DFT results

Task: estimate the PBEsol on HSE06 geometries result for In at the Ga position adjacent to a Ga vacancy in α-gallium(III) nitride (charge state -2, total spin 1/2, point group approx. Cs).
Answer: sum of Ga atomic spin populations 0.00 electrons, sum of In atomic spin populations 0.00 electrons and sum of N atomic spin populations 1.00 electrons